According to ωB97X-D3(BJ), gaseous SbCl2(OiPr)⁺ (doublet, cation of: dichloro(isopropoxo)antimony) (remark: the ion is at best metastable) has a highest Hirshfeld spin population on one Cl atom of 0.02 and a Hirshfeld spin population on the isopropoxo ligand of 0.96.
According to ωB97X-D3(BJ), gaseous LaCl3(NMe3)⁻ (doublet, anion of: trichloro(trimethylamine)lanthanum) has a highest Hirshfeld spin population on one Cl atom of 0.02 and a Hirshfeld spin population on the trimethylamine ligand of 0.13.